wurtzite AlN (space group P63mc), interstitial Mn, charge +1; HSE06; distance from Mn to N (the 3 nearest N): 2.11 Å; stretching force constant between Mn and N (the 3 nearest N): 8.4 eV/Å²; distance from Mn to Al (the 3 nearest Al): 2.17 Å; stretching force constant between Mn and Al (the 3 nearest Al): 11.6 eV/Å²; distance from Mn to N (the 4th to 6th nearest N): 2.22 Å; stretching force constant between Mn and N (the 4th to 6th nearest N): 4.0 eV/Å²